Simulation summary

crystal  system  functional  remark  min E<sub>seg</sub> vs. substitutional solute in bulk Si (E<sub>seg</sub> < 0: segregation favored) [eV]
As substituting for Si at the Σ5 (001) twist grain boundary in diamond-cubic Si  charge state 0, one solute atom per 1.48 nm²  DD-PBE0  not checked against measurements; a carrier is delocalized, so it depends on the cell's size; its electronic state is unsure  -0.29